According to GGA-PBE, ZnWO3 (R-3c) has a density of states within about 0.2 eV of the Fermi level of 0.450 states/eV per atom.